InGa4AlN6 (R3) by DFT-PBEsol => electron effective mass m* 0.17 m_0
Mg3Zn2Cd3S8 (Pm) by rSCAN => electron effective mass m* 0.21 m_0